Simulation summary

crystal  symmetry  system  theory  result
AlSb  F-43m  ε_[110] = -0.8%, uniaxial  PBEsol  energy relative to the unstrained structure 0.452 meV atom⁻¹; σ (uniaxial, tension positive) -0.629 GPa
InAlPSb  P3m1  -2.4% biaxial strain in the (10-10) plane, other dimensions held  SevenNet-l3i5 (machine-learned potential)  energy relative to the unstrained structure 12.48 meV atom⁻¹; mean in-plane normal stress in the tension-positive convention -3.124 GPa